First-principles data

r2SCAN+DMFT at 600 K with a fixed double counting predicts that Fe8Pt (space group I4/mmm, no. 139) has a relative DMFT spectral weight of the magnetic ions at the poorer gap edge (taken as 0 for no gap or a gap set by a wide band) of 0.00 % and a site-averaged persistent magnetic moment μ_Fe in DMFT of 1.97 μB.
the RPA on the bulk modulus (on r2SCAN's orbitals) predicts that Pt2CuSn (space group I4/mmm, no. 139) has a B_0 (RPA) of 200 GPa.
AFQMC on cohesion (with the RPA's size correction) gives CuGaSnSe4 (space group I-4, no. 82) an AFQMC atomization energy per atom of 3.44 eV atom⁻¹ and a fraction of the cohesive energy due to electron correlation of 49.6 %.
r2SCAN+rVV10 predicts that the (011) LiBH3 surface (space group P2_1/c, no. 14) has a surface energy σ of 0.2 J m⁻².
GGA-PBEsol gives Sc6FeAs2 (space group P-62m, no. 189) a rigidity modulus of 51 GPa and an E of 129 GPa.
r²SCAN predicts that L12 CrPt3 (space group Pm-3m) has a bulk modulus B of 237 GPa.
the RPA on the bulk modulus (on r2SCAN's orbitals) gives Ti5CO2N2 (space group R-3m, no. 166) a B_0 (RPA) of 245 GPa.
the RPA on formation and cohesion (on r2SCAN's orbitals) predicts that Ag8Se (space group Cmmm, no. 65) has an E_f (RPA) of 0.00 eV atom⁻¹ and a RPA cohesive energy of 2.70 eV atom⁻¹.